Simulation summary

beta-trisilicon tetranitride(0001) surface, thickness t = 4.4 Å by DFT (LDA) (remark: doubtful: it includes the strain energy of another functional's geometry) => specific surface energy 3.26 J m⁻² [experiment: Si3N4 (phase not stated): mean surface energy = 1.8 J/m² (clean powder)]
monoclinic TiGeO₄(001) surface (space group No. 14), thickness t = 9.8 Å by CHGNet 0.3.0 (machine-learned potential) => specific surface energy 0.74 J m⁻²
rhombohedral TiTaC₂(101̄0) surface (space group No. 166), thickness t = 4.5 Å by DFT-PBEsol => specific surface energy 4.42 J m⁻²
rhombohedral ordered In₀.₂Ga₀.₄Al₀.₄P(112̄0) surface (space group No. 160), thickness t = 5.9 Å by vdW-DF2 (remark: doubtful: it includes the strain energy of another functional's geometry) => specific surface energy 0.83 J m⁻²
monoclinic molybdenum diphosphide (MoP₂) (space group No. 12), (100) facet, thickness t = 3.7 Å by DFT-PBE => specific surface energy 1.41 J m⁻²
C54 titanium digermanide(100) surface, thickness t = 6.2 Å by MACE-MPA-0 (machine-learned potential) => specific surface energy 1.47 J m⁻²
HfZrO4 (space group Pc), (010) surface, 5.0 Å film by DFT-PBEsol => specific surface energy 1.70 J m⁻²
tetragonal VNbO₄(100) surface (space group No. 113), thickness t = 7.0 Å by SevenNet-l3i5 (machine-learned potential) => specific surface energy 0.94 J m⁻²
rock-salt scandium monoantimonide(001) surface (space group No. 225), thickness t = 8.8 Å by DFT-PBE => specific surface energy 0.54 J m⁻²
monoclinic GeSiAs₂O(010) surface (space group No. 9), thickness t = 9.5 Å by AM05 (remark: doubtful: it includes the strain energy of another functional's geometry) => specific surface energy 0.57 J m⁻²
rock-salt barium monoselenide(110) surface, thickness t = 9.3 Å by DFT-r2SCAN => specific surface energy 0.66 J m⁻²
InGaPSb (space group R3m), (11-20) surface, 6.4 Å film by PET-OMat-S (machine-learned potential) => specific surface energy 0.31 J m⁻²
trigonal TaMoN₂(101̄0) surface (space group No. 164), thickness t = 7.5 Å by WC (remark: doubtful: it includes the strain energy of another functional's geometry) => specific surface energy 2.33 J m⁻²
rhombohedral ordered In₀.₂Ga₀.₄Al₀.₄Sb(112̄0) surface (space group No. 160), thickness t = 4.5 Å by DFT (LDA) (remark: doubtful: it includes the strain energy of another functional's geometry) => specific surface energy 0.52 J m⁻²
orthorhombic PdNiSi₂(010) surface (space group No. 31), thickness t = 10.7 Å by PET-OMAD-S (machine-learned potential) => specific surface energy 1.78 J m⁻²
TiNbRu2 (space group P4/mmm), (110) surface, 8.6 Å film by PET-OMat-S (machine-learned potential) => specific surface energy 2.26 J m⁻²
rhombohedral Cs₂FI(112̄0) surface (space group No. 166), thickness t = 4.8 Å by DFT-PBEsol => specific surface energy 0.11 J m⁻²
cubic ScCoTe(110) surface (space group No. 216), thickness t = 4.3 Å by DFT-PBE => specific surface energy 1.09 J m⁻²
monoclinic TiSiGe(001) surface (space group No. 13), thickness t = 4.2 Å by revPBE (remark: doubtful: it includes the strain energy of another functional's geometry) => specific surface energy 1.61 J m⁻²
BaPb3 (space group R-3m), (0001) surface, 5.7 Å film by SevenNet-l3i5 (machine-learned potential) => specific surface energy 0.08 J m⁻²
cubic columbium (Nb) (space group No. 229), (110) facet, thickness t = 7.0 Å by EAM (force field) => specific surface energy 2.06 J m⁻² [experiment: Nb (Im-3m): mean surface energy = 2.1 J/m² (high temperature, printed temperature unit doubtful)]
zinc-blende gallium monoarsenide(110) surface (space group No. 216), thickness t = 4.0 Å by DFT-r2SCAN (remark: doubtful: it includes the strain energy of another functional's geometry) => specific surface energy 0.57 J m⁻² [experiment: surface energy = 0.87 J/m² ((110) face, fracture energy, fracture experiments)]
NiWO4 (space group P2/c), (001) surface, 9.8 Å film by DFT-PBEsol => specific surface energy 1.32 J m⁻²
monoclinic AlGa₂B₃N₆(010) surface (space group No. 8), thickness t = 8.6 Å by PET-MAD-S 1.6 (machine-learned potential) (remark: doubtful: the cells may differ in a second way, such as a distortion that only some of them made, so their differences needn't come from the stated change) => specific surface energy 0.09 J m⁻²